{"formula": "amorphous InGaZnO4 quenched at 3 K/ps", "case": "In atom (bonded to 5 O; 3.08 Å from the defect) at an O vacancy (charge +2; the missing O was bonded to 1 In, 2 Ga and 1 Zn; nearest metals In at 2.2 Å, Zn at 2.4 Å, Ga at 2.5 Å, Ga at 2.8 Å and In at 3.1 Å)", "xc": "HSE06 on r2SCAN geometries", "remark": "such values missed their lab check, which had only other elements; a learned potential made the glass", "¹¹⁵In nuclear quadrupole coupling constant (C_Q) [MHz]": -182}
{"formula": "CH3NHCHCH2 adsorbed on Ni(111)", "xc": "rev-vdW-DF2", "smallest bond length between C of the adsorbate and Ni of the surface [angstrom]": 2.02, "smallest bond length between N of the adsorbate and Ni of the surface [angstrom]": 2.01, "internal C-C bond length of the adsorbate [angstrom]": 1.42, "largest C-N bond length inside the adsorbate [angstrom]": 1.48}
{"formula": "Fe(C2H4)(CO)3⁻(g) → Fe(CO)3⁻(g) + C2H4(g)", "xc": "ωB97M-V//ωB97X-D3(BJ)", "remark": "not checked against measurements; a ground state's spin is unsure", "ΔE_diss(0 K) [eV]": 1.53}
{"formula": "bare Ru(0001)", "case": "Hf(NO3)4 adsorbed on a full inhibitor layer of (dimethylamino)trimethylsilane (bound by SiMe3(NMe2) → SiC5H14N* + ½ H2; 1.9 per nm²), 1.57 nm² cell", "xc": "transition-state theory on optB88-vdW//r2SCAN+rVV10", "remark": "not checked against measurements; it binds more strongly between the inhibitors; the adsorbed precursor is ionized, so this holds only at about one per cell; with estimated vibrations", "log10 k_des (k_des in s⁻¹) for desorption of the intact molecule at 150 °C": 8.3, "log10 k_des (k_des in s⁻¹) for desorption of the intact molecule at 250 °C": 10.1, "log10 k_des (k_des in s⁻¹) for desorption of the intact molecule at 350 °C": 11.3}
{"formula": "amorphous ternary oxide containing gallium and zinc in a mole ratio of 1 to 1", "case": "O atom (bonded to 2 Ga and 1 Zn; 2.61 Å from the defect) at interstitial H (charge -1; as H on metal; nearest metals Zn at 1.6 Å, Ga at 2.6 Å, Zn at 2.6 Å, Zn at 3.0 Å and Ga at 3.1 Å)", "xc": "LAK on r2SCAN geometries", "remark": "such values missed their lab check; a learned potential made the glass; usually not the lowest form at this charge", "C_Q (e²qQ/h) of ¹⁷O [MHz]": -4.91}
{"formula": "Si(100)-(2×1) passivated with one H per dimer atom, in which 5.1 H/nm² have been swapped for F", "case": "reaction H(surface) + 1/2 F2(g) → F(surface) + 1/2 H2(g), 1.18 nm² cell", "xc": "RPBE//r2SCAN+rVV10", "remark": "r2SCAN+rVV10 missed its lab check on metals", "coverage-averaged reaction energy, 0 → this coverage [eV]": -3.52}
{"formula": "aqueous cleavage of the Ge-Si bond of Ge(OSiH3)3-SiH3 (a cluster model of SiGe under its native oxide) by HF", "case": "3 further explicit waters, etchant at 1 mol/L, direct path with no adduct", "xc": "LC-ωPBE-D3(BJ)/SMD//B3LYP-D4", "remark": "this method missed its lab check; ωB97M-V's barriers for Ge and SiGe are far above those from measured etch rates", "Gibbs free energy barrier at 25 °C (largest rise from the reactants or any preceding minimum) [kJ/mol]": 199.6, "base-10 logarithm of the per-bond Eyring rate in s⁻¹ at 25 °C and an etchant concentration of 1 mol L⁻¹": -22.2}
{"formula": "interstitial Pb in amorphous Al2O3", "case": "charge +1, Fermi level at mid-gap, mean over cells' lowest sites", "xc": "r2SCAN+rVV10 on r2SCAN geometries", "remark": "not checked against measurements; a learned potential made the glass; the glass settled further in some cells", "solution energy referenced to bulk Pb [eV]": 2.35, "E_sol vs. isolated Pb atom [eV]": -0.75}
{"formula": "unsupported 5-cation-layer ZrO2 (111) slab cleaved from the monoclinic P21/c phase", "case": "with 1 H2O taken up on each face per 49 Å² cell", "xc": "LDA on r2SCAN+rVV10 geometries", "remark": "not checked against measurements", "ΔE vs. bulk m-phase (P21/c) and free H2O at 0 K [meV per cation]": 270.4}
{"formula": "zinc-blende silicon carbide", "case": "zirconium substitutional on silicon (Zr_Si), neutral", "xc": "DFT-r2SCAN", "Zr self-force constant (same in all directions) [eV/Å²]": 26.2}
{"formula": "aqueous half-reaction [VO(OH)(H2O)4]²⁺ + H⁺ + e⁻ ⇌ [VO(H2O)5]²⁺", "xc": "r2SCAN-D4/SMD//B3LYP-D4 with no outer waters", "remark": "the same calculation in ωB97M-V/SMD missed its lab check; the method's mean absolute error on like measurements is 0.26 V", "standard electrode potential relative to the standard hydrogen electrode (SHE) [V]": 1.06}
{"formula": "4H-SiC (space group P6₃mc) in which Sb replaces 6.25% of the Si atoms (3.0×10²¹ cm⁻³)", "case": "periodic array of neutral dopants, site beside 4 C (quasi-cubic), at the undoped r2SCAN lattice, site symmetry 3m, no spin-orbit coupling", "xc": "LAK on r2SCAN geometries", "remark": "the same calculation in HSE06 missed its lab check; another form is close in energy, and other methods may prefer it", "calculated dopant-induced band-gap change ΔE_g between host-derived band edges [eV]": -0.175}